First-principles data

| Compound | Symmetry | Method | Remark | Enthalpy of mixing ΔH_mix from the P3m1 end members SnSi₅ and CSi₅ [meV/atom] |
|---|---|---|---|---|
| trigonal Sn₃CSi₂₀ | P3m1 | r²SCAN | doubtful: it includes the strain energy of another functional's geometry | -12.71 |
| trigonal SnC₃Si₂₀ | P3m1 | MACE-MPA-0 (machine-learned potential) | doubtful: the cell and its end members may not have kept one structure | 0.055 |